Simulation summary

| formula | system | method | remark | result |
|---|---|---|---|---|
| solid In(C5H15N2Si)3 (C5H15N2Si has SMILES CN(C)[N-][Si](C)(C)C) | molecular crystal, space group P-1, 4 formula units per primitive cell | r2SCAN-D4//rev-vdW-DF2 | the same calculation in rev-vdW-DF2 missed its lab check on differences between like compounds | sublimation energy excluding zero-point and thermal contributions 113.4 kJ mol⁻¹; estimated sublimation enthalpy ΔH_sub at 298 K (static ΔE_sub − 2RT) 108.5 kJ mol⁻¹; DFT-D4 dispersion term in the electronic sublimation energy 84.0 kJ mol⁻¹ |
| solid Pt(C9H5F5NO)2 (C9H5F5NO has SMILES [O-]C(=Cc1ccccn1)C(F)(F)C(F)(F)F) | molecular crystal, space group P21/c, 2 formula units per primitive cell, hypothetical packing copied from the Pd analogue | rev-vdW-DF2 | this method missed its lab check on differences between like compounds; this functional's sublimation energies depend on the pseudopotentials | sublimation energy excluding zero-point and thermal contributions 156.6 kJ mol⁻¹; estimated sublimation enthalpy ΔH_sub at 298 K (static ΔE_sub − 2RT) 151.6 kJ mol⁻¹; crystal dissociation energy into unrelaxed monomers 160.9 kJ mol⁻¹; negative of the intramolecular strain energy in the crystal -4.4 kJ mol⁻¹ |
| sublimation 1/2 Cu2(C10H22N3)2(s) → CuC10H22N3(g) (C10H22N3 has SMILES CC(C)N=C([N-]C(C)C)NC(C)C) | molecular crystal, sp. gr. C2/c, Z(primitive) = 2 | PBE0-D4//rev-vdW-DF2 | the same calculation in rev-vdW-DF2 missed its lab check on differences between like compounds | sublimation energy excluding zero-point and thermal contributions 279.3 kJ mol⁻¹; estimated sublimation enthalpy ΔH_sub at 298 K (static ΔE_sub − 2RT) 274.4 kJ mol⁻¹ |
| sublimation Ga2(C6H14N3)2(Et)4(s) → Ga2(C6H14N3)2(Et)4(g) | crystalline molecular solid, P-1 symmetry, primitive-cell Z = 1 | PBE0-D4//rev-vdW-DF2 | the same calculation in rev-vdW-DF2 missed its lab check on differences between like compounds | sublimation energy excluding zero-point and thermal contributions 138.3 kJ mol⁻¹; estimated sublimation enthalpy ΔH_sub at 298 K (static ΔE_sub − 2RT) 133.4 kJ mol⁻¹; DFT-D4 dispersion term in the electronic sublimation energy 149.7 kJ mol⁻¹ |
| the sublimation Cu2(iPr-guan)2(s) → Cu2(iPr-guan)2(g) | molecular crystal, space group C2221, 2 formula units per primitive cell | r2SCAN+rVV10//rev-vdW-DF2 | the same calculation in rev-vdW-DF2 missed its lab check on differences between like compounds | sublimation energy excluding zero-point and thermal contributions 136.2 kJ mol⁻¹; sublimation enthalpy ΔH_sub at 298 K 132.7 kJ mol⁻¹ |
| solid Ga(C11H24N3)3 (C11H24N3 has SMILES CCN(CC)C(=NC(C)C)[N-]C(C)C) | C2/c molecular solid, 2 f.u. in each primitive cell, hypothetical packing borrowed from the analogous indium compound | r2SCAN+rVV10//rev-vdW-DF2 | the same calculation in rev-vdW-DF2 missed its lab check on differences between like compounds | sublimation energy excluding zero-point and thermal contributions 166.0 kJ mol⁻¹; estimated sublimation enthalpy ΔH_sub at 298 K (static ΔE_sub − 2RT) 161.1 kJ mol⁻¹ |
| solid In(C13H20N2O2)Cl (C13H20N2O2 has SMILES CC([O-])=CC(C)=NCCCN=C(C)C=C(C)[O-]) | molecular crystal, sp. gr. P-1, Z(primitive) = 4 | PBE0-D4//rev-vdW-DF2 | the same calculation in rev-vdW-DF2 missed its lab check on differences between like compounds | sublimation energy excluding zero-point and thermal contributions 142.8 kJ mol⁻¹; estimated sublimation enthalpy ΔH_sub at 298 K (static ΔE_sub − 2RT) 137.8 kJ mol⁻¹; DFT-D4 dispersion term in the electronic sublimation energy 130.6 kJ mol⁻¹ |
| sublimation 1/2 Y2(C5H4Me)4(OiPr)2(s) → YC15H21O(g) | molecular crystal, sp. gr. P21/c, Z(primitive) = 2 | r2SCAN+rVV10//rev-vdW-DF2 | the same calculation in rev-vdW-DF2 missed its lab check on differences between like compounds | sublimation energy excluding zero-point and thermal contributions 208.0 kJ mol⁻¹; estimated sublimation enthalpy ΔH_sub at 298 K (static ΔE_sub − 2RT) 203.0 kJ mol⁻¹ |
| sublimation 1/2 In2(CH2SiMe3)4(OSiMe3)2(s) → InC11H31OSi3(g) (CH2SiMe3 has SMILES C[Si](C)(C)[CH2-]) | molecular crystal, sp. gr. P-1, Z(primitive) = 2 | rev-vdW-DF2 | this method missed its lab check on differences between like compounds; this functional's sublimation energies depend on the pseudopotentials | sublimation energy excluding zero-point and thermal contributions 175.8 kJ mol⁻¹; estimated sublimation enthalpy ΔH_sub at 298 K (static ΔE_sub − 2RT) 170.8 kJ mol⁻¹ |
| solid C12H32N4Si (SMILES CC(C)N[Si](NC(C)C)(NC(C)C)NC(C)C) | molecular crystal, space group C2, 1 formula unit per primitive cell | r2SCAN-D4//rev-vdW-DF2 | the same calculation in rev-vdW-DF2 missed its lab check on differences between like compounds | sublimation energy excluding zero-point and thermal contributions 122.3 kJ mol⁻¹; sublimation enthalpy ΔH_sub at 298 K 116.5 kJ mol⁻¹; DFT-D4 dispersion term in the electronic sublimation energy 71.3 kJ mol⁻¹ |
| sublimation 1/2 Ga2(C4H11N2)2(Me)4(s) → GaC6H17N2(g) (C4H11N2 has SMILES CC(C)(C)N[NH-]) | molecular crystal, space group Pca21, 4 formula units per primitive cell, an ordered model of a disordered crystal | r2SCAN+rVV10//rev-vdW-DF2 | the same calculation in rev-vdW-DF2 missed its lab check on differences between like compounds | sublimation energy excluding zero-point and thermal contributions 156.7 kJ mol⁻¹; estimated sublimation enthalpy ΔH_sub at 298 K (static ΔE_sub − 2RT) 151.7 kJ mol⁻¹ |
| solid Si12H12O18 (SMILES O1[SiH]2O[SiH]3O[SiH]4O[SiH]1O[SiH]1O[SiH](O2)O[SiH]2O[SiH]5O[SiH](O[SiH](O2)O3)O[SiH](O[SiH](O5)O1)O4) | Pbca molecular crystal, 8 f.u. per primitive cell | r2SCAN+rVV10//rev-vdW-DF2 | the same calculation in rev-vdW-DF2 missed its lab check on differences between like compounds | sublimation energy excluding zero-point and thermal contributions 147.6 kJ mol⁻¹; estimated sublimation enthalpy ΔH_sub at 298 K (static ΔE_sub − 2RT) 142.6 kJ mol⁻¹ |
| solid Sc(C5Me5)2(allyl) | I-4 molecular solid, 4 f.u. in each primitive cell, hypothetical packing borrowed from the analogous lutetium compound | r2SCAN+rVV10//rev-vdW-DF2 | the same calculation in rev-vdW-DF2 missed its lab check on differences between like compounds | sublimation energy excluding zero-point and thermal contributions 133.9 kJ mol⁻¹; estimated sublimation enthalpy ΔH_sub at 298 K (static ΔE_sub − 2RT) 128.9 kJ mol⁻¹ |
| the sublimation Cu2(C5H10NSe2)4(s) → Cu2(C5H10NSe2)4(g) (C5H10NSe2 has SMILES CCN(CC)C(=[Se])[Se-]) | molecular crystal, space group P21/c, 2 formula units per primitive cell | PBE0-D4//rev-vdW-DF2 | the same calculation in rev-vdW-DF2 missed its lab check on differences between like compounds | sublimation energy excluding zero-point and thermal contributions 254.4 kJ mol⁻¹; estimated sublimation enthalpy ΔH_sub at 298 K (static ΔE_sub − 2RT) 249.5 kJ mol⁻¹; DFT-D4 dispersion term in the electronic sublimation energy 237.6 kJ mol⁻¹ |
| solid Zr(C6H8B)(C7H7) (C6H8B has SMILES CB1C=C[CH-]C=C1, C7H7 has SMILES C1=CC=C[CH-]C=C1) | Pbca molecular crystal, 8 f.u. per primitive cell | PBE0-D4//rev-vdW-DF2 | the same calculation in rev-vdW-DF2 missed its lab check on differences between like compounds | sublimation energy excluding zero-point and thermal contributions 97.1 kJ mol⁻¹; estimated sublimation enthalpy ΔH_sub at 298 K (static ΔE_sub − 2RT) 92.1 kJ mol⁻¹; DFT-D4 dispersion term in the electronic sublimation energy 100.8 kJ mol⁻¹ |
| solid W(C11H11)(allyl)(CO)2 (C11H11 has SMILES Cc1ccc(C)[c-]2cccc12) | P21/c molecular solid, 4 f.u. in each primitive cell, hypothetical packing borrowed from the analogous molybdenum compound | r2SCAN+rVV10//rev-vdW-DF2 | the same calculation in rev-vdW-DF2 missed its lab check on differences between like compounds | sublimation energy excluding zero-point and thermal contributions 127.7 kJ mol⁻¹; estimated sublimation enthalpy ΔH_sub at 298 K (static ΔE_sub − 2RT) 122.8 kJ mol⁻¹ |